{"compound": "Au boundary self-diffusion along the Σ5 (310)[001] symmetrical tilt GB in fcc Au", "method": "DFT-PBEsol", "remark": "the same calculation in r2SCAN missed its lab check", "activation energy Q for diffusion parallel to [001], incl. any defect formation [eV]": 0.49}